Within r²SCAN, Mg4Pd5Au (space group P4/mmm) is found to have a Vzz at the Au nucleus of 1.66 ×10²¹ V/m², a quadrupole asymmetry parameter for gold of 0.00, a magnitude of the Au quadrupole coupling constant of 22.0 MHz and a highest Au NQR frequency of 11.0 MHz.
SrAgZn2Sn intermetallic (space group Imm2, #44) was studied in r²SCAN, where its elastic stiffness constant C44 equals 10.4 GPa and its elastic stiffness constant C55 equals 8.8 GPa.
Within HSE06+SOC, electron carriers in AuSb2S2 (space group P21/m, #11) is found to have a thermopower S with 1e+21 carriers/cm³ at 300 K of 1 uV/K.
Within r²SCAN, the barium lanthanum fluoride Ba2LaF8 (space group I4/mmm, #139) is found to have a stiffness constant D in the magnon dispersion E = Dq² of 154 meV Å² and an exchange stiffness A of 0.36 pJ/m.
Within r²SCAN, the strontium iron oxide Sr2FeO4 (space group I4/mmm, #139) is found to have a magnetic Curie temperature of 239 K, a T_MFA of 926 K and a Curie–Weiss θ of 926 K.
TiSi2 on InGaAs2(110) was studied in r2SCAN with HSE06 band edges (remark: this method failed a lab check: a barrier's change between two contacts on one III–V crystal; this method failed a lab check: a barrier's change between two nitrides or other such compounds on Si or Ge), where its n-type barrier height equals -0.14 eV and its p-type barrier height equals 0.66 eV.
Holes in mercury cadmium telluride HgCd4Te5 (space group R3m, #160) was studied in HSE06+SOC, where its peak relaxation-time-normalized power factor at 900 K with S at least 100 μV K⁻¹ in absolute value equals 15 ×10¹⁰ W/(m K² s).
Within r²SCAN, NiSnOS (space group P-1, #2) is found to have a total magnetic moment per atom of 0.00 μ_B/atom.
Within r2SCAN with HSE06 band edges, Cl substituting for O (Cl_O) in barium vanadium oxide BaV8O21 (space group P-1, #2) (Wyckoff position 2i (0.03, 0.82, 0.45), at the chemical potential limit that most favours the defect) (remark: further charges may be stable) is found to have a ΔEf(q = +1) with the Fermi energy at the VBM of -0.81 eV.
the barium gold nitride Ba5Au2N2 (space group C2/m, #12) was studied in r2SCAN+rVV10, where its Vzz at the Au nucleus equals -11.7 ×10²¹ V/m², its quadrupole asymmetry parameter for gold equals 0.20, its magnitude of the Au quadrupole coupling constant equals 154 MHz and its highest Au NQR frequency equals 77.7 MHz.
The 189Os Mössbauer effect in rubidium lithium osmium bromide RbLiOsBr6 (space group P312, #149) was studied in r2SCAN+rVV10, where its quadrupole coupling eQV_zz at the Os site equals -26.85 mm/s, its Vzz at the Os nucleus equals -37.7 ×10²¹ V/m² and its quadrupole asymmetry parameter for osmium equals 0.00.
BaCa2Zn intermetallic (space group P4mm, #99) was studied in r²SCAN, where its Vzz at the Zn nucleus equals 0.24 ×10²¹ V/m² and its quadrupole asymmetry parameter for zinc equals 0.00.
Ta2VPt3 intermetallic (space group Pmma, #51) was studied in r²SCAN, where its quadrupole asymmetry parameter for tantalum equals 0.15.
Ca2In3Sn intermetallic (space group Pmm2, #25) was studied in r²SCAN, where its width of the hyperbolic frequency range equals 0.00 eV.
Y3RhPt2InSn2 (space group Amm2, #38) was studied in r²SCAN, where its quadrupole asymmetry parameter for tin equals 0.13.
Within r2SCAN+SOC, electron carriers in WMo3Te6Se2 (space group P-6m2, #187) (remark: The undoped crystal's own electrons and holes change the coefficient by 10 μV/K or more up to 10¹⁸ per cm³ at 600 K and up to 10¹⁹ at 900 K, and the second set's often at heavier doping and lower temperature too. Those values hang on the gap, and on giving electrons and holes the same relaxation time. r2SCAN usually makes a gap too narrow) is found to have a (PF/τ)_max (300 K) of 3.9 ×10¹⁰ W/(m K² s).
The 197Au Mössbauer effect in Au2Zn2Sn intermetallic (space group I4/mmm, #139) was studied in r²SCAN, where its QS(Au) equals -2.56 mm/s, its Vzz at the Au nucleus equals -24.2 ×10²¹ V/m² and its quadrupole asymmetry parameter for gold equals 0.00.
Within r²SCAN, La6GeN4 (space group Cmcm, #63) is found to have an atomic volume of 21.7 Å^3/atom.
Hf4CoGa (space group P4/mcc) was studied in r2SCAN+SOC, where its orbital magnetic moment of cobalt with spins along c equals 0.015 Bohr magnetons and its orbital moment per Co atom (M ∥ a) equals 0.015 Bohr magnetons.
the strontium bismuth osmium oxide SrBiOsO6 (space group P-31c, #163) was studied in r²SCAN, where its Vzz at the Os nucleus equals 11.6 ×10²¹ V/m², its quadrupole asymmetry parameter for osmium equals 0.00, its magnitude of the Os quadrupole coupling constant equals 242 MHz and its highest Os NQR frequency equals 121 MHz.
RbAu(SO4)2 (space group P-1, #2) (T = 300 K) was studied in r²SCAN, where its lattice thermal conductivity along the a axis within a single 100 nm grain equals 2.4 W/mK.
Within r²SCAN, KNa(O2)2 (space group P2/c, #13) is found to have a DOS effective mass md* of the conduction band of 14 m_e, a NC (300 K) of 1.4e+21 per cm³, an E(next same-spin CB) − E(lowest CB) of 0.00 eV, a hole mass of 27 m_e, a mdh* of 20 m_e and a hole effective density of states (Nv) at 300 K of 2.2e+21 per cm³.
the lanthanum tin silicide La4SnSi3 (space group Cm, #8) was studied in r²SCAN, where its distance between nearest silicon atoms equals 2.50 Å, its dNN(Sn–Si) equals 2.71 Å and its dNN(La–Si) equals 3.10 Å.
Interstitial Zn in MgZnO2 (space group Pmc21) (in the growth that favours it most) was studied in r2SCAN with HSE06 band edges (remark: further charges may be stable), where its formation energy for EF in the middle of the band gap equals 1.24 eV.